Simulation summary

Formula, Symmetry, Case, Functional, Remark, Result
bilayer of GaSe-type GaInSe2 (Se-Ga-In-Se from the bottom) on SnSe2 in AbC AccA stacking, -, "stacking order: bottom → top, anions: uppercase, in-plane lattices: strained to match", optB86b-vdW, not checked against measurements, ΔV (top vacuum − bottom vacuum) -112.3 mV; interlayer shear frequency ωS in the rigid-layer model 14.2 1/cm; ω_LBM (rigid layers) 25.9 1/cm
alpha-quartz GeO2, P3121, "F on O's site next to Y on Ge's site, charge +1, spin 1/2, about C1 symmetry, nucleus: Ge with 4 O at 1.71 to 1.77 Å, 4.03 Å from the atom with the most spin", DFT-HSE06, -, ⁷³Ge quadrupolar coupling constant 29.5 MHz; EFG asymmetry (Vxx − Vyy)/Vzz 0.56; N↑ − N↓ in the atom's Voronoi cell 0.000 electrons
Al8SbAs7, F-43m, "Ba on Al's site, an ordered alloy, on the 16e site with 4 As neighbours at a mean 2.48 Å", DFT-HSE06, a further charge may be stable; not checked against measurements, highest stable charge state 0.00 e; q_min (lowest stable charge state) -1 e
reaction CH3* → CH2* + H* on Si-terminated PtSi(011) (axes b < a < c) precovered with 3.8 CH3 per nm², -, in-plane cell area 1.58 nm², harmonic transition-state theory on RPBE//rev-vdW-DF2, -, "200 °C forward rate constant, log10(k/s⁻¹) -8.1; 300 °C forward rate constant, log10(k/s⁻¹) -4.5; 400 °C forward rate constant, log10(k/s⁻¹) -2.0; log10 of the reverse reaction rate per site in s⁻¹ at unit coverages and 300 °C 3.2"
Si2N2O, Cmc21, "Bi on Si's site, charge -2, spin 1/2, about C1 symmetry, nucleus: O with 2 Si at 1.64 Å, 2.82 Å from the atom with the most spin", r²SCAN on HSE06 geometries, this charge is never the stable one, oxygen-17 quadrupole coupling constant (QCC) -5.48 MHz; N↑ − N↓ in the atom's Voronoi cell 0.025 electrons
"Ca-doped t-HfO2 (P42/nmc) with 3.12% cation substitution, 1.56% charge-compensating and 1.56% uncompensated O vacancies per O site", -, "σ = 0, single SQS configuration, Hf31CaO62", r²SCAN+rVV10, "this method missed its lab check; the tetragonal cell is distorted, and is tetragonal only on average", mean static dielectric constant at fixed strain 32.3; smallest principal component of the clamped static dielectric tensor 21.4; middle eigenvalue of the static dielectric tensor at fixed strain 35.9; greatest principal value of the static relative permittivity tensor at zero strain change 39.7
bare bixbyite In2O3(111), -, "Cl atom (in ClF; bonded to F, and to O of the surface) of reacted ClF3 (split into ClF2 (on In and O) and F (on In)), coverage 0.56 per nm²", PBEsol ΔSCF on r²SCAN+rVV10 geometries, "its lab check passed, but had no case like this; other products may be lower; less sure, as electrons probably drifted into a level that the hole pulls down", "EB(Cl 2p3/2) (adsorbate-free surface E_vac = 0, calibrated to one experimental line) 208.89 eV"
Ni(PF3)4 adsorbed on the mixed nickel/silicon-terminated (111) face of NiSi already covered with 3.9 CH3 species per square nanometer, -, in-plane cell area 1.54 nm², r²SCAN+rVV10//rev-vdW-DF2, the same calculation in rev-vdW-DF2 missed its lab check on clean surfaces, E_ads (negative if bound) -0.58 eV; change in adsorption energy relative to the clean surface (positive = weaker binding) 0.06 eV
(100)-oriented HfF4 surface, -, "reaction Hf(DME)* + 4 F* → Hf vacancy + HfF4(DME)(g) (DME = 1,2-dimethoxyethane) at a top Hf atom (originally bonded to 6 F), surface area of 1.52 nm² per cell", r²SCAN+rVV10, not checked against measurements, desorption energy (E_des) of the etch product 4.21 eV
antipolar orthorhombic Pbca Hf0.5Zr0.5O2 with cation fractions of 6.25% yttrium and 6.25% tantalum, -, "lattice-matched to the polar phase's (001) plane under -2% biaxial strain, own minimum-energy orientation, cation disorder from a single Hf14Zr14Y2Ta2O64 SQS", DFT-r2SCAN, not checked against measurements, relative energy with respect to the ferroelectric Pca2_1 film -40.6 meV per formula unit
gas-phase reaction of CrO2Cl2 with HN(CH3)2 giving CrO2(N(CH3)2)Cl and HCl, -, -, PW6B95-D3(BJ)//ωB97X-D3(BJ), the same calculation in ωB97M-V missed its lab check on transition metals' reaction enthalpies, ΔH of reaction at 298 K -25.1 kJ mol⁻¹
a-GaZnO (Ga:Zn = 5:1), -, "O atom (bonded to 3 Ga; 2.66 Å from the defect) at an O vacancy with one H 2.9 Å away (charge -1; as H on metal; the missing O was bonded to 3 Ga; the metals nearest to the vacant site are Ga at 1.6 Å, Ga at 1.6 Å, Ga at 2.1 Å, Ga at 3.4 Å and Ga at 3.4 Å)", DFT-r2SCAN, such values missed their lab check; a learned potential made the glass; metals trap two of the electrons, C_Q(¹⁷O) 4.54 MHz; electric-field-gradient (EFG) asymmetry η 0.89
Cu diffusion along the coincidence interface of Ru(0001) with Ti-terminated TiN(111), -, "16:13 surface unit cells, twist angle 13.9°, in-plane strain in TiN of 0.3% and 0.3%", DFT-r2SCAN, this method missed its lab check; an idealized interface, "segregation energy from the Ru lattice interior, most stable bulk site as reference (negative = stable segregation) -0.62 eV"
a-Si3N4 with 4.3 NH2/nm² and 4.3 NH/nm², -, "etch step (*N)2(*NH)Si(NH2) + HF(g) + HF(g) → (*N)2SiF(NH2)···*NH2 + HF(g) (HF adding across the Si-N back bond (to *NH), with a second HF as the proton's relay), at the Si initially bonded to N at 1.71, 1.71, 1.81 and 1.85 Å, 1.16 nm² cell", HSE06-D3(BJ)//r²SCAN+rVV10, "not checked against measurements; a proton is already shared or passed in the adsorbed state; one patch of a glass that a learned potential made; one site of one small amorphous model; the surface is metastable, as it has a lower form", energy change on co-adsorbing the two unreacted molecules (negative means bound) -1.78 eV
reaction Al(hfac)I* → Al(hfac)* + I* on Al/Cu-terminated θ-CuAl2(101), -, hfac: hexafluoroacetylacetonate, harmonic transition-state theory on RPBE//rev-vdW-DF2, -, "200 °C forward rate constant, log10(k/s⁻¹) 9.9; 300 °C forward rate constant, log10(k/s⁻¹) 10.4; 400 °C forward rate constant, log10(k/s⁻¹) 10.8; log10 of the reverse reaction rate per site in s⁻¹ at unit coverages and 300 °C 10.3"
"ZrO2(-111) (monoclinic, fluorinated surface, 18.0 F/nm²)", -, "reaction Zr* + 4 F* + 3 Htfac(g) → Zr vacancy + ZrF(tfac)3(g) + 3 HF(g) (tfac = trifluoroacetylacetonate) at a top Zr atom (originally bonded to 6 F; already out on the surface, 6.4 Å from its lattice site), after surface restructuring, in a cell of 1.33 nm²", rev-vdW-DF2//r²SCAN+rVV10, "r2SCAN+rVV10 missed its lab check on which materials etch; the surface has many rebuilt forms, and lower ones may exist; the surface is metastable, as it has a lower form", overall reaction energy per atom removed 1.99 eV
Co(0001) with no preadsorbed species, -, "band of the Co-Mo stretch of Mo bonded to two Cl, four Co and O (mixed with the motion of the slab's own bonds; symmetric Co-O stretch of O bonded to two Co and Mo; one mode per cell) at the reacting site after the step MoO2Cl2 → MoOCl2* + O*, in-plane cell area of 0.8 nm²", DFT-PBEsol, the product may have lower forms, avg. bond length (stretching bonds) 2.195 Å
C-type yttrium sesquioxide, -, "Zr substituting for Y, charge 0, spin 1/2, on the Y site with 6 O at a mean 2.28 Å, about C3 symmetry, nucleus: Zr with 6 O at 2.17 to 2.25 Å, part of the defect and with the most spin", PBEsol on HSE06 geometries, "hardly checked against measurements for such a metal; much of the isotropic part may be the PAW potential's error; the isotropic part is numerically unsure by about 3 MHz; the orbital term is left out, and may be large; the isotropic part lacks core polarization", isotropic ⁹¹Zr HFCC -72.8 MHz
F-terminated Si(111) (one F per surface Si atom), -, "etch step Cl2(g) → Cl (on a further Si) + Cl (on a further Si), with the surface's Si-Si and Si-Si parted, and Si-F formed (the first reaction of Cl2 near the Si-Si back bond of (*Si)SiF3; once the site has reacted with 2 F2), simulation cell of 1.15 nm²", rev-vdW-DF2//r²SCAN+rVV10, "not checked against measurements; a ligand bridges two atoms, which the equation doesn't show; an adsorbed atom starts beneath the surface", E(product) − E(separated reactants) -0.54 eV
the aqueous cleavage of the Ge-Ge bond of Ge(GeH3)(OH)2-GeH3 (a cluster model of germanium) by HF2⁻, -, "4 further explicit waters, etchant at 1 mol/L, associative path", ωB97M-V/SMD//B3LYP-D4, this method missed its lab check, "G_rel of the reactant complex (RC) at 25 °C, with the infinitely separated reactants set to zero 17.4 kJ mol⁻¹; relative Gibbs energy of TS1 (Ge-F formation, 25 °C, separated reactants taken as zero) 64.0 kJ mol⁻¹; Gibbs energy change from the separated reactants to the first intermediate (adduct) at 25 °C 34.9 kJ mol⁻¹; ΔG(TS2) vs. separated reactants (Ge-Ge breaks, H transfer, 25 °C) 109.7 kJ mol⁻¹; Gibbs free energy of the second intermediate (bond cleaved, new group on the central atom) relative to the separated reactants at 25 °C 107.4 kJ mol⁻¹; ΔG‡ for H transfer via TS3 measured from the separated reactants at 25 °C 118.1 kJ mol⁻¹"
"(2×1) Ge(100) with I on every dimer atom, one each", -, "etch step (*Ge)2(*GeI)GeI + HF(g) → (*Ge)2GeIF + *GeHI (HF breaking the Ge-Ge dimer bond), surface area of 1.28 nm² per cell", r²SCAN+rVV10, -, "d_Ge-F (new bond, product) 1.77 Å; d_Ge-H (new bond, product) 1.57 Å"
InGaZnO4 (indium gallium zinc oxide), -, "O PKA, layered, Ga/Zn-ordered structure, axes b < a < c, bonded to 3 In and 1 Zn, 182-atom cell at 0 K, kicked about 3° off [010], 43° from pointing at a bonded neighbour, on a line that passes 0.2 Å from the O atom 3.3 Å ahead, one trajectory after a recoil of 14.3 eV", r²SCAN molecular dynamics, "may be off, as a trajectory didn't conserve energy well", recoil atom displacement after 2.57 fs 0.34 Å; recoil atom displacement after 4.29 fs 0.55 Å; recoil atom displacement after 6.02 fs 0.76 Å; recoil atom displacement after 8.77 fs 1.06 Å; recoil atom displacement after 12.86 fs 1.44 Å; recoil atom displacement after 18.41 fs 1.91 Å
decomposition of surface-bound Mo(CH2CHCHCH2)3 to surface-bound Mo(CH2CHCHCH2)2(CH2CHCHCH) and H on Mo(110) with 11.4 coadsorbed O atoms per nm², -, in-plane cell area 1.75 nm², optB88-vdW//rev-vdW-DF2, the same calculation in rev-vdW-DF2 missed its lab check on clean surfaces' barriers; the layer has a lower arrangement that the search missed; a lower path may have been missed; any barrier to entering the layer is left out, ETS − E(gas-phase reactant) -1.32 eV
single Co adatom on the Ta(110) surface whose outermost layer is one-quarter Ge, -, -, r²SCAN+rVV10, "the adatom is metastable, as it's lower once it enters or rearranges the surface; the clean slab's structure differs between functionals; the added element's arrangement is assumed", "shortest distance to an Ge atom at the most stable adsorption site 2.34 Å; adatom z coordinate at its ground-state site, with the clean surface's topmost atom at z = 0 1.21 Å; Bader charge at the lowest-energy site -0.57 e; unsigned Hirshfeld spin moment of the adatom in its ground-state adsorption site 1.55 μ_B"
Si vacancy containing added H near the interface of Si4O5N2 with the (001) face of Si, -, at a depth of 3.4 Å in the Si from interface 1, DFT-r2SCAN, one site in one model; a nearby site is lower; a lower state of another sort isn't counted; a broken-symmetry spin state; not checked against measurements, "reaction energy ΔE for passivation with a reservoir of H2 molecules (Fermi level in the middle of the silicon band gap, negative when exothermic) -0.95 eV"
(10-14)-oriented MnCl2 surface, -, "reaction Mn(acnac)2* → Mn vacancy + Mn(acnac)2(g) (acnac = 4-iminopent-2-en-2-olate) at a top Mn atom (originally bonded to 5 Cl), surface area of 1.58 nm² per cell", r²SCAN+rVV10, not checked against measurements; a structure isn't fully relaxed; another spin state is close in energy, desorption energy (E_des) of the etch product 2.36 eV
reactant complex of the gas-phase abstraction Ru(cymene)(tmm) + F → Ru(cyclo[C(CH(CH3)2)CHCHC(CH2)CHCH])(tmm) + HF, -, "doublet; cymene: p-cymene, tmm: trimethylenemethane", PBE0-D3(BJ)//ωB97X-D3(BJ), not checked against measurements, enthalpy relative to the separated reactants at 298 K -207.6 kJ mol⁻¹
amorphous HfO2 with 6.7 OH per nm², -, "reaction O-AlMeCl* + H2O → O-AlCl(OH)* + CH4 (co-reactant's ligand exchange; following O-H* + AlMe2Cl → O-AlMeCl* + CH4; the grafted Al is bonded to one O and one OH of the surface), 1.19 nm² cell", r²SCAN+rVV10, not checked against measurements; one patch of a glass that a learned potential made, "adsorption energy E_ads of the reactant (negative = exothermic) -0.84 eV; reaction energy with reactants and products at infinite separation -1.85 eV; energy of the adsorbed products relative to the separated reactants, prior to desorption -2.15 eV; energy required to desorb the gaseous product 0.30 eV"
alpha-aluminum(III) oxide, No. 167, "Y substituting for Al neighboring C substituting for O, charge +3, spin 1/2, about C1 symmetry, nucleus: Al with 5 O at 1.83 to 1.99 Å and 1 C at 2.19 Å, 2.19 Å from the atom with the most spin", DD-PBE0 on HSE06 geometries, -, ²⁷Al CQ 5.51 MHz; N↑ − N↓ in the atom's Voronoi cell 0.021 electrons
a-HfO2-coated a-SiO2, -, Hf atom (bonded to 1 H at 2.03 Å and 6 O at 2.05 to 2.19 Å; bonded to the added H; 3.5 Å into the amorphous HfO2 from the interface) at interstitial H (charge -1; 5.2 Å into the amorphous HfO2 from the interface) in a stack, DFT-HSE06, one small model of the interface; includes a wider rearrangement of the stack, ground-state IAO charge of Hf 1.47 e
H interstitial close to the Si(001)/SiO2 interface, -, "0.6 Å deep in the amorphous SiO2 measured from interface #1, number of Si bonds 2 for charge +1 e and 1 for charge -1 e", DFT-HSE06, one site in one model, "integrated spin density in charge state -1 0.00 μ_B; distance from the H atom to its nearest bonded neighbor, Si, in the -1 charge state 1.487 Å; IAO-based partial atomic charge on H at total charge -1 -0.12 e"
(2×1)-reconstructed Si0.5Ge0.5(100) surface with every dimer atom capped by a single Cl, -, "one impact of a neutral 50 eV Ar atom, off-normal angle 55°, line of incidence missing Cl at 2.0 Å above the top by 1.64 Å and Cl at 1.9 Å above the top by 1.44 Å, substrate at 0 K, z measured downward from the highest host atom, z < 0 above", r²SCAN molecular dynamics, "one trajectory, not a mean", instantaneous separation r between the projectile and its nearest neighbour at 0.8 fs 3.69 Å; instantaneous separation r between the projectile and its nearest neighbour at 5 fs 3.12 Å; instantaneous separation r between the projectile and its nearest neighbour at 9.2 fs 2.59 Å; instantaneous separation r between the projectile and its nearest neighbour at 13.4 fs 2.15 Å; instantaneous separation r between the projectile and its nearest neighbour at 17.8 fs 1.88 Å; instantaneous separation r between the projectile and its nearest neighbour at 22.3 fs 1.93 Å